Calculated properties

DFT-r2SCAN gives Sc10Ge6C (P-31m) an interband contribution to ε2 at 3 eV of 13 and an interband contribution to ε2 at 5 eV of 10.
DFT-r2SCAN predicts that intermetallic Y7Ir2Bi2 (Imm2) has a ρλ along the worst axis of 84.5 ×10⁻¹⁶ Ω m² and a charge-current spin polarization Pj of 14 %.
r2SCAN+U gives Ba2MgMo4O10(SeO3)4 (P1) an elastic stiffness constant C44 of 30.9 GPa, an elastic stiffness constant C55 of 18.6 GPa, an elastic stiffness constant C66 of 26.8 GPa, an elastic stiffness constant C14 of -2.1 GPa, an elastic stiffness constant C15 of 8.6 GPa and an elastic stiffness constant C16 of -7.5 GPa.
r2SCAN+rVV10 gives CsCuPSe3 (P2_1/c) an effective hole mass along a direction tilted 5° from the normal to the a–b plane of 1.1 m_0, a hole effective mass along b of 1.7 m_0 and a hole effective mass at 5° from the a axis of 2.5 m_0.
r2SCAN+U predicts that Sr2FeHfO6 (Fm-3m) has a strontium 4d density of states at the Fermi energy per eV per strontium atom of 0.002, an iron 3d density of states at the Fermi energy per eV per iron atom of 0.28, a hafnium 5d density of states at the Fermi energy per eV per hafnium atom of 0.034 and an oxygen 2p density of states at the Fermi energy per eV per oxygen atom of 0.15.
DFT-r2SCAN predicts that intermetallic La3Co2Ga4 (C2/m) has a shear modulus of elasticity of 31.6 GPa, an elastic modulus of 81.1 GPa, a Poisson's coefficient ν of 0.28, a density of 6.91 g/cm^3, an inverse volume compressibility of 60.3 GPa and an elastic anisotropy (universal index) of 0.95.
DFT-HSE06 predicts that K3Ce2VSe6 (potassium cerium vanadium selenide) (C2/m) has a calculated minimum direct band gap of 1.86 eV.
r2SCAN+rVV10 gives CsKHg2Sb2 (cesium potassium mercury antimonide) (P-3m1) a K NQCC (absolute value) of 0.060 MHz, a highest ν_NQR(K) of 0.030 MHz, a Vzz(Sb) of -33.9 ×10²¹ V/m², an electric field gradient asymmetry η at the antimony nucleus of 0.00, a Sb NQCC (absolute value) of 445 MHz and a highest ν_NQR(Sb) of 133 MHz.
r2SCAN+rVV10 predicts that Rb2TcIBr5 (I4mm) has a me* of 2.10 m_0.
DFT-r2SCAN predicts that Na4BiIn3S8 (sodium bismuth indium sulfide) (R-3m) has an atomic volume of 21.8 Å³/atom.
r2SCAN+rVV10 gives CsOH·3H2O (P2_1/c) a shear modulus of elasticity of 5.1 GPa, an elastic modulus of 14.1 GPa, a Poisson's coefficient ν of 0.39, a density of 2.78 g/cm^3, an inverse volume compressibility of 20.4 GPa and an elastic anisotropy (universal index) of 1.2.
DFT-r2SCAN predicts that copper niobate (P-1) has an electron DOS mass mde of 9.2 m_0, a NC (300 K) of 6.9e+20 cm⁻³, an energy separation to the next conduction band of the same spin of 1.65 eV, an effective mass (holes) of 4.0 m_0, a hole DOS effective mass of 6.2 m_0 and a NV (300 K) of 3.9e+20 cm⁻³.